When CuF₆Rb [R3̄, no. 148] (with the lattice vectors of RbAuF₆) is calculated with r²SCAN+rVV10 (remark: doubtful), the electron effective mass is 5.25 electron masses.
When CrCuGa₂Ir₂Mn₂ [P4̄m2, no. 115] is calculated with MACE-MPA-0 (machine-learned potential), the shear modulus (Hill average) is 60.24 GPa, the Young's modulus (Hill average) is 161.6 GPa, the elastic constant C11 is 287.6 GPa, the elastic constant C12 is 65.61 GPa, the elastic constant C13 is 153.8 GPa and the elastic constant C33 is 200.6 GPa.
We ran DFT (PBEsol) on FePtPdNi [I-4m2] and found that its lattice constant a is 3.795 Å, its lattice constant c is 7.220 Å, its density is 13.28 g/cm³ and its mean distance to the nearest neighbour is 2.619 Å.
When AsHf₂KO₆ [Amm2, no. 38] (at p = 3 GPa) is calculated with r2SCAN meta-GGA, the hole mass (harmonic mean over directions) is 1.851 m_e.
We ran r2SCAN meta-GGA on ZrTiSiGe [Pmmm] and found that its density of states within about 0.2 eV of the Fermi level is 0.471 states/eV per atom and its mean Fermi velocity is 3.921 10⁵ m/s.
We ran TM on Co₅Mn₂Pt [P4mm, no. 99] (+3% (110) biaxial strain) and found that its magnetic moment is 1.99 μB per atom.
When CSe2 [Pa-3] is calculated with r²SCAN+rVV10 (remark: doubtful: the result may have an error that comes from the set-up or the analysis), the electron effective mass is 2.18 electron masses.
When Br₄Fr₃K [Cmmm, no. 65] (+3% [010] uniaxial strain, lateral dimensions fixed) is calculated with HSE06 hybrid DFT, the electron effective mass is 0.36 electron masses.
When C16H8N2 [P-1] (at 1 GPa) is calculated with TASK, the calculated band gap is 1.75 eV.
We ran vdW-DF-cx on HfPt2S6 [C2/m] and found that its electron effective mass is 0.60 electron masses.
We ran r2SCAN meta-GGA on As₃BiSe₆ [P2₁/m, no. 11] (+1.5% (001) biaxial strain) and found that its calculated band gap is 0.64 eV.
We ran r2SCAN meta-GGA on CuIrO₄ [I4₁md, no. 109] and found that its bulk modulus is 217 GPa.